Computed values

At the transition-state theory on HSE06-D3(BJ)//r²SCAN+rVV10 level, the etch step (*Si)3Si• + PF5(g) → (*Si)3SiF + PF4(g) (the dangling bond taking F from PF5) on (111)-oriented silicon in which every top surface atom carries one H atom (1.15 nm² cell) (remark: this method missed its lab check on barriers; semilocal DFT tends to lower or remove radicals' barriers) shows a log10 of the reaction rate per free site in s⁻¹ from the gas phase at 1 Torr and 25 °C of -10.8, a log10 of the reaction rate per free site in s⁻¹ from the gas phase at 1 Torr and 250 °C of -5.0, a log10 of the reaction rate per free site in s⁻¹ from the gas phase at 1 Torr and 600 °C of -1.7, a log10 of the rate constant in s⁻¹ for reaction from the adsorbed state at 25 °C of -3.9, a log10 of the rate constant in s⁻¹ for reaction from the adsorbed state at 250 °C of 3.3 and a log10 of the rate constant in s⁻¹ for reaction from the adsorbed state at 600 °C of 7.2.
According to transition-state theory on RPBE//r²SCAN+rVV10, the etch step (*O)3Si(CH3) + H2O(g) → (*O)3Si(OH) + CH4(g) (H2O replacing CH3) on a-SiO2 with a surface Si-CH3 concentration of 4.1 × 10¹⁴ cm⁻² (at the Si that starts bonded to O at 1.62, O at 1.64, O at 1.67 and C at 1.85 Å, whose 1.85 Å bond breaks, 1.45 nm² cell) (remark: r2SCAN+rVV10 missed its lab check on barriers; may include the release of crowding strain; one patch of a glass that a learned potential made; one site of one small amorphous model) has a log10 of the reaction rate per free site in s⁻¹ from the gas phase at 1 Torr and 25 °C of -32.9, a log10 of the reaction rate per free site in s⁻¹ from the gas phase at 1 Torr and 250 °C of -18.0 and a log10 of the reaction rate per free site in s⁻¹ from the gas phase at 1 Torr and 600 °C of -9.9.